Simulation summary

RhBi2 (P-1) was studied in r²SCAN+rVV10, where its C24 equals -6.4 GPa, its C25 equals -3.0 GPa, its C26 equals -16.9 GPa, its C34 equals -5.9 GPa, its C35 equals -21.3 GPa and its C36 equals -2.3 GPa.
In2Ga3 (R-3m) was studied in r2SCAN, where its principal EFG component Vzz at the In site equals -10.1 ×10²¹ V/m², its indium electric field gradient (EFG) asymmetry parameter equals 0.00, its modulus of the indium nuclear quadrupole coupling e²Qq/h equals 189 MHz and its position of the highest-frequency peak in the indium NQR spectrum equals 31.5 MHz.
Within r²SCAN+U, V2O3F2 (P-1) is found to have a shear modulus of elasticity of 56.8 GPa, a Young's modulus E of 137 GPa, a Poisson's coefficient ν of 0.20, a density of 4.16 g/cc, a bulk modulus of 62.6 GPa and a universal anisotropy index A^U of 1.6.
SrCuIrO5 (C2/c) was studied in r2SCAN, where its nearest-neighbour bond length d(Cu–O) equals 1.86 Å, its nearest-neighbour bond length d(Ir–O) equals 1.91 Å and its nearest-neighbour bond length d(Sr–O) equals 2.50 Å.